Computed values

Crystal  Space group  System  Functional  Remark  Result
amorphous oxide with a metal composition of In:Ga:Zn = 2:1:2  -  O atom (bonded to 1 Ga and 3 Zn; 2.92 Å from the defect) at an O vacancy (charge +2; the missing O was bonded to 3 In and 1 Zn; nearest metals Zn at 2.0 Å, In at 2.2 Å, In at 2.6 Å, Zn at 2.8 Å and In at 3.2 Å)  HSE06 on r2SCAN geometries  such values missed their lab check; a learned potential made the glass  ¹⁷O quadrupole coupling constant (C_Q) 2.27 MHz
the reaction N2H4* → NH2NH* + H* on Rh(111) precovered with 9.9 CO per nm²  -  1.01 nm² cell  harmonic transition-state theory on RPBE//rev-vdW-DF2  any barrier to entering the layer is left out  log10 of the unblocked reaction probability per gas-surface encounter at 300 °C (no blocking by the layer) -12.6
MgO2Zn  Pmc21, no. 26  S_O defect, ordered alloy, lattice site 2a, coordination shell Mg ×2, Zn ×2 at avg. 1.98 Å  DFT-HSE06  -  q_max (stable charge states) 2 e; lower end of the stable charge-state range 0.00 e
the product complex of the gas-phase protolysis Ir(Me-amd)(CO)2 + HI → IrI(CO)2 + HMe-amd  -  singlet; HMe-amd: N,N'-dimethylacetamidine, Me-amd: N,N'-dimethylacetamidinate  r2SCAN-D4//ωB97X-D3(BJ)  not checked against measurements  enthalpy at 298 K with respect to the infinitely separated reactants -152.8 kJ/mol
non-crystalline In-Zn oxide of metal composition In:Zn = 5:1  -  H atom (of a hydroxyl; nearest O at 0.969 and 2.55 Å; its O has Zn at 2.17 Å (which has 5 O), In at 2.19 Å (5 O), In at 2.34 Å (6 O)) at interstitial H (charge +1; as a hydroxyl; nearest metals Zn at 2.5 Å, In at 2.6 Å, In at 2.6 Å, In at 3.0 Å and Zn at 3.2 Å)  LAK on r2SCAN geometries  such values missed their lab check, which had only other elements; a learned potential made the glass  C_Q (e²qQ/h) of ²H 0.299 MHz; quadrupole asymmetry parameter η 0.04
otherwise hydrogen-terminated Si(110) surface  -  band of the rock of SiH2 bonded to C and Ge (mixed with the rock of CH3 bonded to Si; one mode per cell) at the reacting site after the step SiH3CH3(g) → SiH2CH3* + H* (at two bonded surface atoms (bare Ge and bare Ge)), computational cell 1.3 nm² in area  r2SCAN+rVV10  the product may have lower forms  harmonic normal-mode frequency 461 cm⁻¹; ν̃_harm with H replaced by ²H 342 cm⁻¹
clean gold (111) surface  -  ordered monolayer of the amine C10H6F17N (R-NH2 → RNH2*, R = 1H,1H,2H,2H-perfluorodecyl), coverage 2.29 molecules nm⁻², 1 per surface cell  rev-vdW-DF2  this kind of calculation missed its lab check; such changes were mostly too negative; without the herringbone reconstruction  overlayer-induced change in work function ΔW -0.97 eV
bare Mo(110) surface  -  C atom (bonded to 3 H and N; one of 4 alike) of intact adsorbed W(NtBu)2(NMe2)2, at a coverage of 0.65/nm²  RPBE ΔSCF on r2SCAN+rVV10 geometries  not checked against measurements; partly dissociated, with a bond stretched by over 18%; at best metastable, as a reacted form is lower  core-level C 1s binding-energy shift (relative to C bonded to 3 H and N in gaseous W(NtBu)2(NMe2)2, after adding the adsorbate-free surface's work function) -1.10 eV